Simulation summary

CsNiAsF₆ (space group C2, #5) by r²SCAN+U → electron effective mass m* 19.00 m0
trigallium heptachloride (space group Pna2₁, #33) by r²SCAN+rVV10 → electron effective mass m* 2.70 m0
RuSe2 (space group C2/m) by r²SCAN+rVV10 → electron effective mass m* 1.80 m0
Re₂O₃(PO₄)₂ (space group Pnma, #62) by r2SCAN meta-GGA → electron effective mass m* 3.50 m0
C19H13Cl2NO2S (space group P-1) by r²SCAN+rVV10 → electron effective mass m* 8.10 m0
Ba₂GeSb₄S₁₀ (space group P4₂/mbc, #135) by r²SCAN+rVV10 → electron effective mass m* 0.46 m0
Rb3KTc2O8 (space group P-3m1) by r2SCAN meta-GGA → electron effective mass m* 4.30 m0
C₁₅H₁₁FO (space group Cc, #9) by r²SCAN+rVV10 → electron effective mass m* 4.60 m0
LiRuCl₂F₄ (space group P4̄2₁m, #113) by r²SCAN+rVV10 → electron effective mass m* 10.00 m0
Rb2Hg2Te2S (space group C2/m) by r²SCAN+rVV10 → electron effective mass m* 0.29 m0
PtRhSnO₆ (space group P4₂nm, #102) by r2SCAN meta-GGA → electron effective mass m* 9.30 m0
NiNCl₂ (space group C2/m, #12) by r²SCAN+U+rVV10 → electron effective mass m* 4.60 m0
Li₃Lu(BO₃)₂ (space group P2₁/c, #14) by r2SCAN meta-GGA → electron effective mass m* 0.62 m0
ScPSe₃S (space group P1̄, #2) by r²SCAN+rVV10 → electron effective mass m* 0.92 m0
Ag₂CdSnSe₂S₂ (space group C2, #5) by r²SCAN+rVV10 → electron effective mass m* 0.10 m0
Cs2KNa2ReO6 (space group C2/m) by r2SCAN meta-GGA → electron effective mass m* 1.60 m0
SrLaAuS₃ (space group P2₁/m, #11) by r²SCAN+rVV10 → electron effective mass m* 0.41 m0
MnGeOSe (space group P2₁/c, #14) by r2SCAN meta-GGA → electron effective mass m* 1.40 m0
B4 magnesium selenide by r²SCAN+rVV10 → electron effective mass m* 0.22 m0
MgSnF4 (space group P-1) by r2SCAN meta-GGA → electron effective mass m* 1.20 m0
Fr₂ZrBr₆ (space group Fm3̄m, #225) by r²SCAN+rVV10 → electron effective mass m* 2.10 m0
C₇H₄OBr₂ (space group P2₁/m, #11) by r²SCAN+rVV10 → electron effective mass m* 4.00 m0
Al₂Se₂S (space group I4₁md, #109) by r²SCAN+rVV10 → electron effective mass m* 0.41 m0
C17H9Cl2NO3Zn (space group P-1) by r²SCAN+rVV10 → electron effective mass m* 5.40 m0
Rb₂KBiBr₆ (space group P2₁/c, #14) by r²SCAN+rVV10 → electron effective mass m* 1.70 m0
sodium cadmium orthophosphate (space group Pnma, #62) by r2SCAN meta-GGA → electron effective mass m* 0.45 m0
K2TlInTe4 (space group I-42m) by r²SCAN+rVV10 → electron effective mass m* 0.27 m0
K₂CuPdF₆ (space group I4/mmm, #139) by r2SCAN meta-GGA → electron effective mass m* 2.50 m0
CuAs2O6 (space group C2/m) by r2SCAN meta-GGA → electron effective mass m* 3.80 m0
C₈H₆O₂N₂S₄ (space group P1̄, #2) by r²SCAN+rVV10 → electron effective mass m* 1.10 m0
Sr2PdSn2O8 (space group C2/m) by r2SCAN meta-GGA → electron effective mass m* 2.80 m0
ThZrN2Te (space group P21/m) by r2SCAN meta-GGA → electron effective mass m* 1.00 m0